At the LAK on r2SCAN geometries level, nitrogen-doped germanium (Fd-3m) with a substitutional dopant concentration of 6.8×10²⁰ cm⁻³ (1.56 at.%) (neutral dopants on a regular lattice, r2SCAN cell of the dopant-free crystal, SOC off, L valley used for the CBM) (remark: not checked against measurements; the conduction band edge is ill-defined) shows a doping-induced shift of the lowest level of the split conduction band edge of -1.197 eV, a CB-edge spectral weight in the lowest split level of 8 %, an E(2nd-lowest split CBM level, doped) − E_CBM(undoped) of -0.058 eV, a spectral weight of the second-lowest level of the split conduction band edge of 68 %, a change in energy on doping of the third-lowest component of the split conduction band edge of 0.055 eV and a spectral weight of the third-lowest level into which the conduction band edge splits of 11 %.

According to LAK on r2SCAN geometries, 3C-SiC (F-43m) with N on 6.25% of the Si sites (3.0×10²¹ cm⁻³) (periodic array of neutral dopants, at the undoped r2SCAN lattice, site symmetry 3m, no spin-orbit coupling) (remark: not checked against measurements) has a doping-induced energy shift of the lowest sublevel of the split minority-spin conduction band minimum of -0.066 eV, a spectral weight carried by the lowest level split from the bottom of the conduction band, for minority spin of 18 %, a doping-induced energy shift of the second-lowest CBM sublevel, minority spin of 0.303 eV, a 2nd-lowest Ec sublevel spectral weight (minority spin) of 64 %, a shift on doping of the third-lowest level into which the conduction band edge splits (minority spin) of 0.490 eV and a spectral weight of the third-lowest level into which the conduction band edge splits (minority spin) of 7 %.

At the TASK on r2SCAN geometries level, GaAs (F-43m) with S on 3.12% of the As sites (6.9×10²⁰ cm⁻³) (periodic array of neutral dopants, at the undoped r2SCAN lattice, no spin-orbit coupling) (remark: not checked against measurements) shows a doping-induced shift of the lowest level of the split conduction band edge of -0.179 eV, a CB-edge spectral weight in the lowest split level of 82 %, an E(2nd-lowest split CBM level, doped) − E_CBM(undoped) of 0.181 eV and a spectral weight of the second-lowest level of the split conduction band edge of 16 %.

According to LAK on r2SCAN geometries, the 4H polytype of SiC (P6₃mc) with gallium substituted for 2.08% of its carbon atoms (1.0×10²¹ dopants per cm³) (ordered neutral h-site dopants, 4 Si neighbors, undoped-host lattice (r2SCAN), site sym. 3m, w/o SOC) (remark: not checked against measurements; another form is close in energy, and other methods may prefer it) has a doping-induced energy shift of the lowest sublevel of the split minority-spin conduction band minimum of -0.154 eV, a spectral weight carried by the lowest level split from the bottom of the conduction band, for minority spin of 29 %, a doping-induced energy shift of the second-lowest CBM sublevel, minority spin of 0.059 eV and a 2nd-lowest Ec sublevel spectral weight (minority spin) of 65 %.

According to TASK on r2SCAN geometries, P42/mnm SnO2 containing 5.7×10²⁰ Bi atoms/cm³ in place of 2.08% of the Sn atoms (periodic dopants in charge state q = 0, undoped lattice parameters from r2SCAN, w/o SOC) (remark: not checked against measurements; the conduction band edge is ill-defined) has a doping-induced energy shift of the lowest sublevel of the split minority-spin conduction band minimum of -0.689 eV, a spectral weight carried by the lowest level split from the bottom of the conduction band, for minority spin of 44 %, a doping-induced energy shift of the second-lowest CBM sublevel, minority spin of 0.438 eV and a 2nd-lowest Ec sublevel spectral weight (minority spin) of 54 %.

According to TASK on r2SCAN geometries, the 4H polytype of SiC (P6₃mc) with tellurium substituted for 6.25% of its carbon atoms (3.0×10²¹ dopants per cm³) (ordered neutral h-site dopants, 4 Si neighbors, undoped-host lattice (r2SCAN), site sym. 3m, w/o SOC) (remark: not checked against measurements; another form is close in energy, and other methods may prefer it; the conduction band edge is ill-defined) has a doping-induced shift of the lowest level of the split conduction band edge of -0.483 eV, a CB-edge spectral weight in the lowest split level of 15 %, an E(2nd-lowest split CBM level, doped) − E_CBM(undoped) of -0.032 eV, a spectral weight of the second-lowest level of the split conduction band edge of 41 %, a change in energy on doping of the third-lowest component of the split conduction band edge of 0.352 eV and a spectral weight of the third-lowest level into which the conduction band edge splits of 22 %.

At the LAK on r2SCAN geometries level, 3C-SiC (space group F-43m) doped with 3.0×10²¹ cm⁻³ Sn occupying 6.25% of the C sites (periodic dopants in charge state q = 0, undoped lattice parameters from r2SCAN, w/o SOC) (remark: not checked against measurements; the conduction band edge is ill-defined) shows a doping-induced shift of the lowest level of the split conduction band edge of -0.848 eV, a CB-edge spectral weight in the lowest split level of 29 %, an E(2nd-lowest split CBM level, doped) − E_CBM(undoped) of 0.179 eV and a spectral weight of the second-lowest level of the split conduction band edge of 64 %.

At the TASK on r2SCAN geometries level, ZnO (space group P6_3mc) doped with 8.8×10²⁰ cm⁻³ of Sb replacing 2.08% of the Zn atoms (ordered doping, neutral 3m-symmetry centers, lattice parameters constrained to undoped r2SCAN values, excluding spin-orbit coupling) (remark: not checked against measurements; another form is close in energy, and other methods may prefer it) shows a doping-induced shift of the lowest level of the split conduction band edge of -1.824 eV, a CB-edge spectral weight in the lowest split level of 14 %, an E(2nd-lowest split CBM level, doped) − E_CBM(undoped) of 0.218 eV and a spectral weight of the second-lowest level of the split conduction band edge of 82 %.

According to TASK on r2SCAN+rVV10 geometries, 2H-WS2 (P63/mmc) with V on 12.5% of the W sites (2.3×10²¹ cm⁻³) (bulk layered crystal, periodic array of neutral dopants, at the undoped r2SCAN+rVV10 lattice, no spin-orbit coupling) (remark: not checked against measurements) has a doping-induced shift of the lowest majority-spin CBM sublevel of -0.035 eV, a spectral weight of the lowest sublevel of the split conduction band edge (majority spin) of 9 %, an energy change from undoped to doped crystal for the second-lowest majority-spin sublevel of the conduction band minimum of 0.086 eV and a spectral weight of the second-lowest level into which the conduction band edge splits (majority spin) of 85 %.

According to HSE06 on r2SCAN geometries, InAs (F-43m) with O on 3.12% of the As sites (5.6×10²⁰ cm⁻³) (periodic array of neutral dopants, at the undoped r2SCAN+rVV10 lattice, no spin-orbit coupling) (remark: not checked against measurements; its carriers are neither clearly free nor bound; the conduction band edge is ill-defined) has a doping-induced shift of the lowest level of the split conduction band edge of -0.567 eV, a CB-edge spectral weight in the lowest split level of 68 %, an E(2nd-lowest split CBM level, doped) − E_CBM(undoped) of 0.762 eV and a spectral weight of the second-lowest level of the split conduction band edge of 25 %.

According to LAK on r2SCAN geometries, bismuth-doped germanium (Fd-3m) with a substitutional dopant concentration of 2.0×10²⁰ cm⁻³ (0.463 at.%) (neutral dopants on a regular lattice, r2SCAN cell of the dopant-free crystal, SOC off, L valley used for the CBM) (remark: not checked against measurements) has a doping-induced shift of the lowest level of the split conduction band edge of -0.105 eV, a CB-edge spectral weight in the lowest split level of 23 %, an E(2nd-lowest split CBM level, doped) − E_CBM(undoped) of -0.014 eV and a spectral weight of the second-lowest level of the split conduction band edge of 75 %.

At the r2SCAN on r2SCAN+rVV10 geometries level, 2H-MoS2 (space group P63/mmc) doped with 2.3×10²¹ cm⁻³ nitrogen occupying 6.25% of the sulfur sites (bulk layered structure, periodically repeated neutral impurities, r2SCAN+rVV10 lattice of the pure host, spin-orbit coupling not included) (remark: not checked against measurements; its carriers are neither clearly free nor bound) shows a doping-induced shift of the lowest level of the split conduction band edge of 0.069 eV, a CB-edge spectral weight in the lowest split level of 41 %, an E(2nd-lowest split CBM level, doped) − E_CBM(undoped) of 0.177 eV, a spectral weight of the second-lowest level of the split conduction band edge of 22 %, a change in energy on doping of the third-lowest component of the split conduction band edge of 0.279 eV and a spectral weight of the third-lowest level into which the conduction band edge splits of 20 %.

According to r2SCAN on r2SCAN+rVV10 geometries, 2H-WS2 (space group P63/mmc) doped with 2.3×10²¹ cm⁻³ chlorine occupying 6.25% of the sulfur sites (bulk layered structure, periodically repeated neutral impurities, r2SCAN+rVV10 lattice of the pure host, spin-orbit coupling not included) (remark: not checked against measurements) has a doping-induced shift of the lowest level of the split conduction band edge of -0.426 eV, a CB-edge spectral weight in the lowest split level of 22 %, an E(2nd-lowest split CBM level, doped) − E_CBM(undoped) of -0.199 eV, a spectral weight of the second-lowest level of the split conduction band edge of 30 %, a change in energy on doping of the third-lowest component of the split conduction band edge of -0.081 eV and a spectral weight of the third-lowest level into which the conduction band edge splits of 30 %.

At the LAK on r2SCAN geometries level, Si3Ge (P-4m2) with N on 6.25% of the Ge sites (7.5×10²⁰ cm⁻³) (ordered alloy, periodic array of neutral dopants, at the undoped r2SCAN lattice, site symmetry m, no spin-orbit coupling) (remark: not checked against measurements; another form is close in energy, and other methods may prefer it) shows a doping-induced energy shift of the lowest sublevel of the split minority-spin conduction band minimum of -0.109 eV, a spectral weight carried by the lowest level split from the bottom of the conduction band, for minority spin of 69 %, a doping-induced energy shift of the second-lowest CBM sublevel, minority spin of 0.196 eV and a 2nd-lowest Ec sublevel spectral weight (minority spin) of 17 %.

According to HSE06 on r2SCAN geometries, Fd-3m Si with [Te_Si] = 1.5×10²¹ cm⁻³ (3.12% of lattice sites) (periodic dopants in charge state q = 0, undoped lattice parameters from r2SCAN, w/o SOC) (remark: not checked against measurements) has a doping-induced shift of the lowest level of the split conduction band edge of -0.396 eV, a CB-edge spectral weight in the lowest split level of 72 %, an E(2nd-lowest split CBM level, doped) − E_CBM(undoped) of 0.165 eV and a spectral weight of the second-lowest level of the split conduction band edge of 23 %.

At the TASK on r2SCAN geometries level, bulk SnO2 (P42/mnm) in which Bi substitutes for 6.25 mol% of the Sn (dopant density 1.7×10²¹ cm⁻³) (periodic dopants in charge state q = 0, undoped lattice parameters from r2SCAN, w/o SOC) (remark: not checked against measurements; its carriers are neither clearly free nor bound; the conduction band edge is ill-defined) shows a doping-induced shift of the lowest majority-spin CBM sublevel of -1.464 eV, a spectral weight of the lowest sublevel of the split conduction band edge (majority spin) of 46 %, an energy change from undoped to doped crystal for the second-lowest majority-spin sublevel of the conduction band minimum of 0.788 eV and a spectral weight of the second-lowest level into which the conduction band edge splits (majority spin) of 52 %.